According to HSE03, Sn2SiGe3 in No. 156 has a DOS within ~0.2 eV of EF of 0.029 states/eV per atom.
At the HISS+SOC level, AuPd2Sn in No. 119 (with the lattice vectors of AuAg2Sn) shows a DOS within ~0.2 eV of EF of 0.358 states/eV per atom and a mean magnitude of the group velocity on the Fermi surface of 10.49 10⁵ m/s.
At the DFT-r2SCAN level, CaPdGa2Ge in No. 107 shows a DOS within ~0.2 eV of EF of 0.296 states/eV per atom.
According to DFT-r2SCAN, ordered Ta1.5Nb0.5W in No. 123 has a DOS within ~0.2 eV of EF of 0.932 states/eV per atom.
At the vdW-DF3-opt2 level, Y2PtPd in No. 225 shows a DOS within ~0.2 eV of EF of 0.582 states/eV per atom and a mean magnitude of the group velocity on the Fermi surface of 6.512 10⁵ m/s.
At the DFT-PBEsol level, Ta2CrFe in Fm-3m (+1% biaxial strain in the (001) plane) shows a DOS within ~0.2 eV of EF of 0.511 states/eV per atom, a mean magnitude of the group velocity on the Fermi surface of 2.920 10⁵ m/s, an E_strained − E_unstrained of 4.576 meV per atom and a mean in-plane stress (negative in compression) of 5.141 GPa.
At the r²SCAN+rVV10 level, Mg3Zr in P4/mmm shows a DOS within ~0.2 eV of EF of 0.583 states/eV per atom and a mean magnitude of the group velocity on the Fermi surface of 5.210 10⁵ m/s.
At the rVV10 level, SrAuZnGa2 in No. 119 shows a DOS within ~0.2 eV of EF of 0.461 states/eV per atom.
According to mBEEF, CaSi3Ge in Fmm2 has a DOS within ~0.2 eV of EF of 0.314 states/eV per atom.
According to mBEEF, IrRuSi2 in No. 31 has a DOS within ~0.2 eV of EF of 0.265 states/eV per atom.
According to AM05, Sc3Ga in No. 139 has a DOS within ~0.2 eV of EF of 1.228 states/eV per atom and a mean magnitude of the group velocity on the Fermi surface of 1.798 10⁵ m/s.
According to DFT-HSE06, Co2Al2Ge in No. 164 has a DOS within ~0.2 eV of EF of 0.434 states/eV per atom, a shear modulus (VRH average) of 100.5 GPa, a VRH Young's modulus of 251.9 GPa, a C11 of 303.9 GPa, a C12 of 127.2 GPa and a C13 of 89.60 GPa.
According to DFT-r2SCAN, ordered In0.5Ga0.5 in No. 123 has a DOS within ~0.2 eV of EF of 0.391 states/eV per atom.
According to DFT-r2SCAN, VCuAl in No. 129 has a DOS within ~0.2 eV of EF of 0.461 states/eV per atom, a free-carrier plasma energy averaged over all directions of 4.626 eV, a basal-plane Drude plasma energy ħω_p of 5.476 eV, a Drude plasma energy ħω_p along the c axis of 2.057 eV, a ρ × λ (directional average) of 11.55 10⁻¹⁶ Ω m² and an in-plane ρ0 × λ (⊥ c) of 8.237 10⁻¹⁶ Ω m².
According to DFT-r2SCAN, A15 Ti3Pt (under 1.5 GPa pressure) has a DOS within ~0.2 eV of EF of 1.171 states/eV per atom.
According to DFT-HSE06, BaSrPtCl in No. 11 has a DOS within ~0.2 eV of EF of 0.294 states/eV per atom, a shear modulus (VRH average) of 12.77 GPa, a VRH Young's modulus of 33.77 GPa, a ν_VRH of 0.323, a polycrystalline longitudinal sound velocity of 2.843 km s⁻¹ and a polycrystalline transverse sound velocity of 1.455 km s⁻¹.
According to DFT-PBEsol, V2PdGa in No. 123 has a DOS within ~0.2 eV of EF of 0.928 states/eV per atom, a mean magnitude of the group velocity on the Fermi surface of 3.331 10⁵ m/s, a C11 of 208.8 GPa, a C12 of 220.0 GPa, a C13 of 144.7 GPa and a C33 of 284.2 GPa.
According to vdW-DF2, Sb3GaN2As2 in No. 38 has a DOS within ~0.2 eV of EF of 0.156 states/eV per atom.
According to DFT-r2SCAN, CaGeN in No. 129 (+3% strain applied along the [001] axis) has a DOS within ~0.2 eV of EF of 0.166 states/eV per atom, an E_strained − E_unstrained of 11.04 meV per atom and a tension-positive uniaxial stress of 7.053 GPa.
According to DFT-PBEsol, LaRu2Zn2C in No. 123 has a DOS within ~0.2 eV of EF of 0.519 states/eV per atom, a shear modulus (VRH average) of 94.24 GPa, a VRH Young's modulus of 237.3 GPa, a C11 of 358.1 GPa, a C12 of 104.7 GPa and a C13 of 85.11 GPa.
According to DFT (LDA), Cu in No. 166 has a DOS within ~0.2 eV of EF of 0.290 states/eV per atom and a mean magnitude of the group velocity on the Fermi surface of 10.46 10⁵ m/s.
At the DFT-r2SCAN level, Zr3Au in No. 123 shows a DOS within ~0.2 eV of EF of 0.731 states/eV per atom, a mean magnitude of the group velocity on the Fermi surface of 3.037 10⁵ m/s, a shear modulus (VRH average) of 45.41 GPa, a VRH Young's modulus of 120.3 GPa, a C11 of 183.2 GPa and a C12 of 59.14 GPa.
According to SCAN, D022 TaAl3 in No. 139 (under biaxial strain of +2% in the (001) plane, other dimensions fixed) has a DOS within ~0.2 eV of EF of 0.160 states/eV per atom, a mean magnitude of the group velocity on the Fermi surface of 3.241 10⁵ m/s, an E_strained − E_unstrained of 13.55 meV per atom and a mean in-plane stress (negative in compression) of 6.613 GPa.
According to AM05, Cu2ZnSiO4 in No. 82 has a DOS within ~0.2 eV of EF of 0.554 states/eV per atom.
According to DFT-HSE06, PbSi3Ge4 in No. 156 has a DOS within ~0.2 eV of EF of 0.110 states/eV per atom.
According to optB86b-vdW, YZr2B6 in No. 191 has a DOS within ~0.2 eV of EF of 0.174 states/eV per atom.
At the DFT-HSE06 level, WTi4 in No. 12 (with the lattice vectors of WMo4) shows a DOS within ~0.2 eV of EF of 0.820 states/eV per atom.
At the MS2 level, W2N in No. 194 ((0001) in-plane biaxial strain of -0.8%) shows a DOS within ~0.2 eV of EF of 0.571 states/eV per atom.
At the DFT-r2SCAN level, FeNbF6 in No. 225 shows a DOS within ~0.2 eV of EF of 0.603 states/eV per atom, a spin polarization P close to the Fermi level of -100 % and a largest local spin magnetic moment μ_spin of 3.696 Bohr magnetons.
According to DFT-PBEsol, Ca2Zn2SiGa in No. 187 has a DOS within ~0.2 eV of EF of 0.442 states/eV per atom, a shear modulus (VRH average) of 43.30 GPa, a VRH Young's modulus of 102.8 GPa, a C11 of 151.2 GPa, a C12 of 29.30 GPa and a C13 of 33.09 GPa.
At the DFT-r2SCAN level, Fe6SiGe2 in P-62m shows a DOS within ~0.2 eV of EF of 0.349 states/eV per atom, a spin polarization P close to the Fermi level of -54.10 %, a shear modulus (VRH average) of 66.65 GPa, a VRH Young's modulus of 177.4 GPa, a C11 of 267.6 GPa and a C12 of 150.1 GPa.
At the DFT-PBEsol level, Na2RuBr6 in No. 225 shows a DOS within ~0.2 eV of EF of 0.498 states/eV per atom, a spin polarization P close to the Fermi level of -94.82 % and a largest local spin magnetic moment μ_spin of 1.297 Bohr magnetons.